Computed values

When LiY(BH4)4 (space group P-42m) is calculated with r2SCAN+rVV10, the 11 component of the elastic stiffness tensor in Voigt notation is 29.1 GPa, the 12 component of the elastic stiffness tensor in Voigt notation is 14.4 GPa, the 13 component of the elastic stiffness tensor in Voigt notation is 6.5 GPa, the 33 component of the elastic stiffness tensor in Voigt notation is 13.2 GPa, the 44 component of the elastic stiffness tensor in Voigt notation is -0.2 GPa and the 66 component of the elastic stiffness tensor in Voigt notation is 16.5 GPa.